r2SCAN+rVV10 predicts that a tetragonal AlGaAs₂(001) [zincblende (100)]/tetragonal Cu₂WS₄(001) junction has an ideal work of separation (W_sep) of 0.459 J m-2, a shortest interatomic distance across the interface of 2.70 angstrom and an interfacial dipole shift of 0.365 eV.